{"formula": "Ta4NbW11", "sg": "P-4m2", "case": "neutral Ta vacancy (next to 8 W), 32-atom cell", "xc": "DFT-HSE06", "density of states N(E) averaged over approximately E_F ± 0.4 eV [states/eV per atom]": 0.459}
{"formula": "1T-SiTe2", "sg": "P-3m1", "case": "Cl-for-Te substitution, 1-in-18 replacement", "xc": "DFT (LDA)", "density of states N(E) averaged over approximately E_F ± 0.4 eV [states/eV per atom]": 0.391}
{"formula": "Hf6PtBi", "sg": "Pm-3", "case": "neutral Pt vacancy defect, 32-atom supercell", "xc": "DFT-r2SCAN", "density of states N(E) averaged over approximately E_F ± 0.4 eV [states/eV per atom]": 0.821}
{"formula": "ZrAgZn2", "sg": "Fm-3m", "xc": "HISS", "density of states N(E) averaged over approximately E_F ± 0.4 eV [states/eV per atom]": 0.335}
{"formula": "CaMg2La", "sg": "Fm-3m", "xc": "DFT-HSE06", "density of states N(E) averaged over approximately E_F ± 0.4 eV [states/eV per atom]": 0.690}
{"formula": "RuRhAlSi", "sg": "F-43m", "case": "neutral Al on the Si site, 32-atom supercell", "xc": "mBEEF", "density of states N(E) averaged over approximately E_F ± 0.4 eV [states/eV per atom]": 0.248}
{"formula": "4Hb-TaS2", "xc": "DFT (LDA)", "density of states N(E) averaged over approximately E_F ± 0.4 eV [states/eV per atom]": 0.531}
{"formula": "LaRhAsO", "sg": "P4/nmm", "case": "neutral As vacancy defect, 32-atom supercell", "xc": "rMS-RPBEl", "density of states N(E) averaged over approximately E_F ± 0.4 eV [states/eV per atom]": 0.340}
{"formula": "MgMnSi", "sg": "P4/nmm", "case": "neutral Mn vacancy defect, 24-atom supercell", "xc": "DFT (LDA)", "density of states N(E) averaged over approximately E_F ± 0.4 eV [states/eV per atom]": 0.640, "spin polarization ratio near the Fermi energy [%]": 2.26, "M_tot per cell [μ_B]": 10.38, "highest spin moment of any atom [μ_B]": 2.013}
{"formula": "Zr3RhCu2Al3", "sg": "P31m", "case": "neutral B in an interstitial position, 27-atom supercell", "xc": "DFT-r2SCAN", "density of states N(E) averaged over approximately E_F ± 0.4 eV [states/eV per atom]": 0.587}
{"formula": "fluorite-type AuAl2", "case": "Na-for-Al substitution, 1-in-32 replacement", "xc": "DFT-r2SCAN", "remark": "doubtful", "density of states N(E) averaged over approximately E_F ± 0.4 eV [states/eV per atom]": 0.332}
{"formula": "LaIrSbO6", "sg": "P312", "case": "neutral O vacancy defect, 27-atom supercell", "xc": "DFT-HSE06", "density of states N(E) averaged over approximately E_F ± 0.4 eV [states/eV per atom]": 0.005, "M_tot per cell [μ_B]": 3, "highest spin moment of any atom [μ_B]": 0.581}
{"formula": "Al4Zr2C5", "sg": "C2/m", "case": "Cu-for-Al substitution (site 2 of 2), 1-in-12 replacement", "xc": "DFT-HSE06", "density of states N(E) averaged over approximately E_F ± 0.4 eV [states/eV per atom]": 0.219}
{"formula": "Y2Pt9Sb", "sg": "P4/mmm", "case": "Zr-for-Y substitution, 1-in-4 replacement", "xc": "DFT-HSE06", "density of states N(E) averaged over approximately E_F ± 0.4 eV [states/eV per atom]": 0.331}
{"formula": "Hf3Te2", "sg": "I4/mmm", "xc": "mBEEF", "density of states N(E) averaged over approximately E_F ± 0.4 eV [states/eV per atom]": 0.584}
{"formula": "ZrTiZn4", "sg": "F-43m", "case": "In substituting for Zn, 1 in 16", "xc": "DFT (LDA)", "density of states N(E) averaged over approximately E_F ± 0.4 eV [states/eV per atom]": 0.913, "spin polarization ratio near the Fermi energy [%]": -7.96, "M_tot per cell [μ_B]": 5.755, "highest spin moment of any atom [μ_B]": 0.899}
{"formula": "ZrWMo2S8", "sg": "P3m1", "case": "Bi-for-Zr substitution, 1-in-4 replacement", "xc": "r2SCAN+rVV10", "density of states N(E) averaged over approximately E_F ± 0.4 eV [states/eV per atom]": 0.123}
{"formula": "Zr3S2Te4", "sg": "P3m1", "case": "Nb-for-Zr substitution (site 2 of 3), 1-in-12 replacement", "xc": "r2SCAN+D3(BJ)-ATM", "remark": "doubtful", "density of states N(E) averaged over approximately E_F ± 0.4 eV [states/eV per atom]": 0.299}
{"formula": "Mg2HfIn", "sg": "P4/mmm", "case": "neutral Mg vacancy, 32-atom cell", "xc": "DFT-PBEsol", "density of states N(E) averaged over approximately E_F ± 0.4 eV [states/eV per atom]": 0.485}
{"formula": "In2Ga3Sb5", "sg": "F222", "case": "Sn substituting for Sb (next to 4 Ga and 2 Sb), 1 in 15", "xc": "AM05", "density of states N(E) averaged over approximately E_F ± 0.4 eV [states/eV per atom]": 0.410}
{"formula": "La2YPt4Ga3", "sg": "C222", "case": "neutral Ga on the Pt site (site 3 of 3), 30-atom supercell", "xc": "HLE17", "remark": "doubtful: the average over energy may be far from the value at the Fermi level itself, and can even change the other way", "density of states N(E) averaged over approximately E_F ± 0.4 eV [states/eV per atom]": 1.116}
{"formula": "ZrPt2S2Se4", "sg": "P3m1", "case": "As substituting for S (next to 3 Pt), 25% As", "xc": "DFT (LDA)", "density of states N(E) averaged over approximately E_F ± 0.4 eV [states/eV per atom]": 0.263}
{"formula": "GeSi5C6", "sg": "Cm", "xc": "HISS", "density of states N(E) averaged over approximately E_F ± 0.4 eV [states/eV per atom]": 0.057}
{"formula": "Al", "sg": "I4/mmm", "xc": "vdW-DF-cx", "density of states N(E) averaged over approximately E_F ± 0.4 eV [states/eV per atom]": 0.390}
{"formula": "ZrNbTe4", "sg": "C2/m", "case": "neutral Zr vacancy, 36-atom cell", "xc": "r2SCAN+D3(BJ)", "density of states N(E) averaged over approximately E_F ± 0.4 eV [states/eV per atom]": 0.453}
{"formula": "TaCo4Al3", "sg": "I4/mmm", "case": "Zn-for-Al substitution (site 2 of 2), 1-in-12 replacement", "xc": "HSE12", "density of states N(E) averaged over approximately E_F ± 0.4 eV [states/eV per atom]": 0.283, "highest spin moment of any atom [μ_B]": 1.319}
{"formula": "Y2Pd6Sb3", "sg": "P31m", "xc": "DFT-HSE06", "density of states N(E) averaged over approximately E_F ± 0.4 eV [states/eV per atom]": 0.366}
{"formula": "pyrochlore Y2V2O7", "case": "Ni-for-vanadium substitution, 1-in-8 replacement", "xc": "DFT-r2SCAN", "density of states N(E) averaged over approximately E_F ± 0.4 eV [states/eV per atom]": 0.192, "spin polarization ratio near the Fermi energy [%]": 99.70, "M_tot per cell [μ_B]": 7, "highest spin moment of any atom [μ_B]": 1.492}
{"formula": "WIr2Pd", "sg": "P-6m2", "case": "Ag-for-Pd substitution, doped at 1 in 9, biaxially strained by +0.75% in the (0001) plane", "xc": "DFT-PBEsol", "density of states N(E) averaged over approximately E_F ± 0.4 eV [states/eV per atom]": 0.706}
{"formula": "HfPo", "sg": "P63/mmc", "xc": "WC", "density of states N(E) averaged over approximately E_F ± 0.4 eV [states/eV per atom]": 0.418}
{"formula": "Ca2CoPt3Si4", "sg": "P-4m2", "xc": "DFT-HSE06", "remark": "doubtful: the run may have ended in a false, metastable or unconverged electronic or spin state", "density of states N(E) averaged over approximately E_F ± 0.4 eV [states/eV per atom]": 0.332, "spin polarization ratio near the Fermi energy [%]": 1.46, "highest spin moment of any atom [μ_B]": 1.329}
{"formula": "Ag5Al7", "sg": "Pm", "xc": "DFT-PBEsol", "density of states N(E) averaged over approximately E_F ± 0.4 eV [states/eV per atom]": 0.314}